Simulation summary

## RhSi2V2 (No. 127)
PBEsol+DMFT results
max. long-lived d moment (PM state): 0.395 μB
maximum equal-time d-shell moment: 1.939 μB
quasi-particle mass in units of the bare band mass: 1.418